Computed values

1. MgCo4Zn8 (I4/mmm, No. 139): r2SCAN volume dependence of the magnetic moment, ∂ln m/∂ln V 0.77, modulus of hydrostatic compression 108 GPa
2. Hf3TaFe4 (P4/mmm): r2SCAN volume dependence of the magnetic moment, ∂ln m/∂ln V 2.56, modulus of hydrostatic compression 171 GPa
3. CrMnZn (Imm2, No. 44): r2SCAN volume dependence of the magnetic moment, ∂ln m/∂ln V 0.71, modulus of hydrostatic compression 92.4 GPa
4. La2ScRh4Sb3 (P-4m2, No. 115): r2SCAN volume dependence of the magnetic moment, ∂ln m/∂ln V 4.04, modulus of hydrostatic compression 116 GPa
5. ZrNiRuGa (F-43m, No. 216): r2SCAN volume dependence of the magnetic moment, ∂ln m/∂ln V 6.42, modulus of hydrostatic compression 177 GPa
6. Sc2FePt (P4/mmm): r2SCAN volume dependence of the magnetic moment, ∂ln m/∂ln V 1.24, modulus of hydrostatic compression 98.6 GPa
7. SrCrIrP2 (I-4m2): r2SCAN volume dependence of the magnetic moment, ∂ln m/∂ln V 0.59, modulus of hydrostatic compression 83.8 GPa
8. BaVO3 (Pm-3m, No. 221): r2SCAN+U volume dependence of the magnetic moment, ∂ln m/∂ln V 1.06, modulus of hydrostatic compression 184 GPa